DFT results

crystal  space group  method  remark  formation energy [eV/atom]
Cu₈Pb  I4/mmm, tetragonal  r2SCAN meta-GGA  -  0.1
Pb5SnS5Se  P3m1  DFT (PBEsol)  -  -0.5
Hf2W2N3  Imm2  r2SCAN meta-GGA  -  -0.9
Pd2PtB2  C2  revTPSS  doubtful: it includes the strain energy of another functional's geometry  -0.2
WMo₂Ru₂  I4mm, tetragonal  r2SCAN meta-GGA  -  0.2
NaSeO₄  P1̄, triclinic  DFT-LDA  doubtful: it includes the strain energy of another functional's geometry  -1.1
CoInRu₄  Pm, monoclinic  DFT (PBEsol)  -  0.2
Ti₄Ag₃  I4/mmm, tetragonal  MACE-MPA-0 (machine-learned potential)  -  -0.1